Calculated properties

the gas-phase reaction BiH2(OH) → BiH + H2O by transition-state theory on PBE0-D3(BJ) (remark: not checked against measurements; the products need a change of spin) => lg(k∞/s⁻¹) at T = 200 °C -3.5, lg(k∞/s⁻¹) at T = 300 °C -0.5, lg(k∞/s⁻¹) at T = 400 °C 1.6
the gas-phase reaction GaCl2(NHiPr) → GaCl2(NH2) + propene by transition-state theory on ωB97M-V//PBE0-D3(BJ) (remark: not checked against measurements; the program warned about an electronic state) => lg(k∞/s⁻¹) at T = 200 °C -23.0, lg(k∞/s⁻¹) at T = 300 °C -16.6, lg(k∞/s⁻¹) at T = 400 °C -12.1
the gas-phase reaction SbH2(NEtMe) → SbH + HNEtMe by transition-state theory on r2SCAN-D4//PBE0-D3(BJ) (remark: not checked against measurements; the products need a change of spin) => lg(k∞/s⁻¹) at T = 200 °C -3.6, lg(k∞/s⁻¹) at T = 300 °C -0.7, lg(k∞/s⁻¹) at T = 400 °C 1.4
gas-phase reaction Ti(OiPr)4 → Ti(OH)(OiPr)3 + propene by transition-state theory on ωB97M(2)//PBE0-D3(BJ) (remark: not checked against measurements) => lg(k∞/s⁻¹) at T = 200 °C -13.1, lg(k∞/s⁻¹) at T = 300 °C -8.3, lg(k∞/s⁻¹) at T = 400 °C -5.0